Task: estimate the PET-OMAD-S+D3(BJ) (machine-learned potential) result for Ga₃TeSe₂ in Cm, no. 8 (-1% (001) biaxial strain).
Answer: lowest optical phonon at the zone centre (negative if imaginary) 42.65 cm⁻¹

Task: estimate the PBEsol result for ordered Zr₀.₅Ti₀.₅NiGe₂ in P4mm, no. 99 (at 20 GPa).
Answer: lowest optical phonon at the zone centre (negative if imaginary) 118.6 cm⁻¹